Computed values

crystal; symmetry; method; remark; E_form [eV atom⁻¹]
LaFeAl4Ge2; R-3m; SevenNet-l3i5 (machine-learned potential); -; -0.40
Ta3NbV2N6; P-6; DFT (r2SCAN); -; -1.24
BeHg3TeS3; R3m; DFT (PBEsol); -; -0.31
BaS2O6; R3; optB86b-vdW; doubtful: it includes the strain energy of another functional's geometry; -1.89
WVN; P2/m; r2SCAN+SOC; -; -0.54
NiAlGe; F-43m; hybrid DFT (HSE06); doubtful: it includes the strain energy of another functional's geometry; -0.46
Cd4SnS5; I4/mmm; DFT (LDA); -; -0.58
CaMgCu; P4/nmm; MACE-MPA-0 (machine-learned potential); -; -0.11
Y2AuIn; P4/mmm; AM05; -; -0.69
Cu3In4; R-3m; DFT (r2SCAN); -; 0.04
Y3CuZrS7; P6_3mc; DFT (r2SCAN); -; -1.97
Ba2Ag2SeTeCl2; P4mm; hybrid DFT (HSE06); -; -1.63